Simulation summary

rev-vdW-DF2 run on the reaction Ru(tmm)(CO)3* → Ru(CH2C(CH)CH2)(CO)3* + H* on Ru/Si-terminated CsCl-type RuSi(110), tmm: trimethylenemethane (remark: this method puts whole depositions too far uphill) finished: reaction energy for separately adsorbed reactants and products = -1.39 eV
rev-vdW-DF2 run on reaction AlCpCl2* → AlCl2* + (Cp)* on Al-terminated Al3Ta(110) (remark: this method puts whole depositions too far uphill) finished: reaction energy for separately adsorbed reactants and products = 0.49 eV
HSE06-D3(BJ)//r2SCAN+rVV10 run on a-Si3N4 with an areal density of 4.3 per nm² for NH2 and 4.3 per nm² for NH, reaction [C2H3O2]* + Mo(C6H6)2 → [C2H3O2]Mo(C6H6)* + C6H6 at a full inhibitor layer of acetic acid (bound by AcOH + NH2* → C2H3O2* + NH3; 4.3 per nm²), less one molecule per cell,, surface cell area 1.16 nm² (remark: not checked against measurements; a structure isn't fully relaxed; its edge-sharing tetrahedra may be unusually reactive; one patch of a glass that a learned potential made; the separated products may be too high; the slab has a lower form) finished: reaction energy between isolated reactants and isolated products = -0.02 eV
HSE06-D3(BJ)//r2SCAN+rVV10 run on otherwise H-covered Si(001)-2×1, strained by +1.5% in its plane, reaction Cl* + H* → HCl(g) (recombinative desorption) at the two atoms of one dimer (Si-Cl and Si-H), 2.44 nm² cell (remark: not checked against measurements; a bare dimer is flat rather than buckled in some state; on this stretched face a flat dimer may be lower) finished: E_rxn to fully separated products = 3.00 eV
RPBE//rev-vdW-DF2 run on HCl* dissociation to Cl* and H* on the Si-terminated Mo3Si(110) surface (remark: not checked against measurements) finished: reaction energy for separately adsorbed reactants and products = -0.72 eV
RPBE//rev-vdW-DF2 run on the reaction Ru(tmm)(CO)3* → Ru(CH2C(CH)CH2)(CO)3* + H* on Ru(10-15), tmm: trimethylenemethane (remark: this method puts whole depositions too far uphill) finished: reaction energy for separately adsorbed reactants and products = -0.69 eV
optB88-vdW//rev-vdW-DF2 run on the reaction SiF4* → SiF3* + F* on W(110) (remark: not checked against measurements) finished: reaction energy for separately adsorbed reactants and products = -0.80 eV
RPBE//rev-vdW-DF2 run on elementary step SiClOH* + * → OH* + SiCl* on tetragonal MoSi2(112) with Si termination (remark: not checked against measurements; the surface itself rearranges) finished: reaction energy for separately adsorbed reactants and products = -0.25 eV
HSE06-D3(BJ)//r2SCAN+rVV10 run on H-terminated Si(001)-(2×1) under +1.5% biaxial strain, reaction Ge (second layer) + Si (top layer) → Ge (top layer) + Si (second layer) (direct exchange between the top two layers; the two bonded atoms swap places directly, with no adatom or vacancy to help), 2.44 nm² supercell (remark: not checked against measurements; a bare dimer is flat rather than buckled in some state; on this stretched face a flat dimer may be lower) finished: reaction energy = 0.11 eV
rev-vdW-DF2 run on Sc(C2H5)Br2* + H* -> ScBr2* + C2H6* on Al/Sc-terminated Al3Sc (111) (remark: this method puts whole depositions too far uphill) finished: reaction energy for separately adsorbed reactants and products = 0.02 eV
optB88-vdW//rev-vdW-DF2 run on loss of the CH2C(CH)CH2 ligand from Ru(CH2C(CH)CH2)* to give Ru* + CH2C(CH)CH2* on the Al termination of RuAl(100) (remark: this method puts whole depositions too far uphill) finished: reaction energy for separately adsorbed reactants and products = 0.00 eV
r2SCAN+rVV10//rev-vdW-DF2 run on bond scission in Ta(NH3)Cl* to give TaCl* and NH3* on the N-terminated ε-TaN(10-11) slab (remark: this method puts whole depositions too far uphill) finished: reaction energy for separately adsorbed reactants and products = -0.40 eV
optB88-vdW//r2SCAN+rVV10 run on a-SiO2 with a surface OH coverage of 4.1 per nm², reaction O-H* + Ru(EtCp)2 → O-Ru(EtCp)* + EtCpH (Ru(EtCp)2 = bis(ethylcyclopentadienyl)ruthenium) at a full inhibitor layer of butanoic acid (bound by nPrCOOH + OH* → C4H7O2* + H2O; 3.4 per nm²), less one molecule per cell,, surface cell area 1.45 nm² (remark: not checked against measurements; one patch of a glass that a learned potential made; the separated products may be too high; the slab has a lower form) finished: reaction energy between isolated reactants and isolated products = 1.34 eV
r2SCAN+rVV10//rev-vdW-DF2 run on surface decomposition of SiH2Cl2* to SiHCl2* + H* on the Si termination of Mo5Si3(110) (remark: not checked against measurements) finished: reaction energy for separately adsorbed reactants and products = -0.76 eV
r2SCAN+rVV10//rev-vdW-DF2 run on reaction TaH3(Cp)* → TaH3* + (Cp)* on Si-terminated TaSi2(10-12) (remark: this method puts whole depositions too far uphill; the surface itself rearranges) finished: reaction energy for separately adsorbed reactants and products = 1.52 eV
RPBE//rev-vdW-DF2 run on N(CH3)2* → CH3NCH2* + H* on Cu(111) (remark: not checked against measurements) finished: reaction energy for separately adsorbed reactants and products = 0.04 eV
r2SCAN+rVV10//rev-vdW-DF2 run on Al(CH3CH(CH2)CH3)3* → Al(CH3CH(CH2)CH3)2* + CH3CH(CH2)CH3* on the Al/Ni-terminated NiAl(110) surface (remark: this method puts whole depositions too far uphill) finished: reaction energy for separately adsorbed reactants and products = -0.39 eV
r2SCAN+rVV10 run on amorphous SiOₓ with x = 1.75 (modelled as Si40O70), reaction Si-O + H2O → Si-OH + H-O of one molecule with one Si-O bond, at one 1.64 Å bond picked for a low transition state and for a low product, with the attacked Si bonded to 3 O and 1 Si, and the leaving O to 2 Si at an angle of 139° to the bond (remark: this method missed its lab check on reaction energies; the glass is a bond-switching model) finished: reaction energy ΔE referenced to the isolated molecule and the bare glass, negative if favorable = -0.71 eV
PBE0-D3(BJ) on r2SCAN+rVV10 geometries run on Al2SiO5 in the amorphous state, reaction Si-O + HF → Si-F + H-O of one molecule with one Si-O bond, one reaction site chosen for a low transition state: 1.72 Å bond, attacked Si 5-fold coordinated by O, leaving O linked to 1 Si and 2 Al, making angles of 98° and 132° with the bond (remark: the same calculation in r2SCAN+rVV10 missed its lab check on reaction energies; a learned potential made the glass; the search is unsure in glasses with a metal; the molecule splits at another bond first) finished: reaction energy ΔE referenced to the isolated molecule and the bare glass, negative if favorable = -0.46 eV
rev-vdW-DF2 run on the reaction AlH(CH3)Cl* → AlHCl* + CH3* on Al-terminated γ-TiAl(110) (remark: this method puts whole depositions too far uphill) finished: reaction energy for separately adsorbed reactants and products = 0.41 eV
r2SCAN+rVV10 run on bare Mo(110) surface, reaction [C4H4N]* + MoCl5 → Cl* + [C4H4N]MoCl4* at a full inhibitor layer of pyrrole (bound by pyrrole → C4H4N* + ½ H2; 4.6 per nm²), surface cell area 1.54 nm² (remark: not checked against measurements) finished: reaction energy from the separated reactants to the adsorbed products = -1.75 eV
r2SCAN+rVV10//rev-vdW-DF2 run on bond-breaking step that turns adsorbed AlCl2 into adsorbed AlCl plus chlorine adatom on Al/Rh-terminated RhAl(110) (remark: this method puts whole depositions too far uphill) finished: reaction energy for separately adsorbed reactants and products = -0.19 eV
rev-vdW-DF2 run on bond-breaking step that turns adsorbed SiClI2 into adsorbed SiI2 plus chlorine adatom on Co/Si-terminated CoSi2(110) (remark: not checked against measurements; an adsorbate has partly split) finished: reaction energy for separately adsorbed reactants and products = 0.03 eV
RPBE//rev-vdW-DF2 run on reaction Ir(cyclo[CCH2CH2CHCHCH2CH2CH])(Cp)* → Ir(Cp)* + cyclo[CCH2CH2CHCHCH2CH2CH]* on Ir(111) (remark: this method puts whole depositions too far uphill) finished: reaction energy for separately adsorbed reactants and products = -0.21 eV
HSE06-D3(BJ)//r2SCAN+rVV10 run on a-HfO2 with a surface OH coverage of 6.7 per nm², reaction MoO2Cl2 → MoO2Cl* + Cl* at a full inhibitor layer of trimethoxy(propyl)silane (bound by Si(nPr)(OMe)3 + H* → SiC5H13O2* + CH4O; 2.5 per nm²), surface cell area 1.19 nm² (remark: not checked against measurements; in the adsorbed product the ligand only bridges to the surface; one patch of a glass that a learned potential made) finished: reaction energy from the separated reactants to the adsorbed products = -1.39 eV
r2SCAN+rVV10 run on bare Pt(111) surface, reaction Mo(CO)6 → Mo(CO)5* + CO*, surface cell area 1.07 nm² (remark: not checked against measurements; its electronic state is in doubt) finished: reaction energy with the products still adsorbed and the surface annealed, referenced to the separated reactants = -3.94 eV
r2SCAN+rVV10//rev-vdW-DF2 run on bond-breaking step that turns adsorbed Hf(NH)Br into adsorbed HfNBr plus hydrogen adatom on Hf/N-terminated HfN(100) (remark: this method puts whole depositions too far uphill; the program warned about an electronic state) finished: reaction energy for separately adsorbed reactants and products = 0.28 eV
r2SCAN+rVV10 run on hydroxylated α-Al2O3(0001), with 15.3 bridging OH per nm², reaction O-H* + O-Hf(NEtMe)3* → (O)2Hf(NEtMe)2* + HNEtMe (later ligand exchange; following O-H* + Hf(NEtMe)4 → O-Hf(NEtMe)3* + HNEtMe; the grafted Hf is bonded to one O and two OH of the surface), 1.37 nm² cell (remark: not checked against measurements) finished: E_rxn to fully separated products = 0.77 eV, ΔE_rxn (separated products, best site found) = 0.18 eV, ΔEr to the adsorbed product state, prior to desorption = -0.25 eV, desorption energy of the volatile product = 1.02 eV
rev-vdW-DF2 run on the reaction cyclo[CCCH2CCCHCHCH]* → CH2CCCHCHCHCC* on Al/Ir-terminated IrAl(110) (remark: not checked against measurements) finished: reaction energy for separately adsorbed reactants and products = 0.15 eV
rev-vdW-DF2 run on bond-breaking step that turns adsorbed CH3N(CH3)CH2CHN(CH)CH3 into adsorbed CH3N(CH3)CH2CHN(C)CH3 plus hydrogen adatom on Al/Co-terminated CoAl(110) (remark: not checked against measurements) finished: reaction energy for separately adsorbed reactants and products = -0.49 eV
r2SCAN+rVV10//rev-vdW-DF2 run on *Mo(NH)I2 → *MoI2 + *NH on β-Mo2N(001) (Mo/N-terminated) (remark: this method puts whole depositions too far uphill; the program warned about an electronic state) finished: reaction energy for separately adsorbed reactants and products = 0.17 eV
rev-vdW-DF2 on r2SCAN+rVV10 geometries run on phosphosilicate glass with one P to eight Si (modelled as Si32P4O74), reaction P=O + HF → P(F)-OH of one molecule with one P=O bond, at one 1.46 Å bond picked as typical, with the attacked P bonded to 4 O, and the double bond's O to 1 P (remark: the same calculation in r2SCAN+rVV10 missed its lab check on reaction energies; the glass is a bond-switching model) finished: reaction energy ΔE referenced to the isolated molecule and the bare glass, negative if favorable = 0.02 eV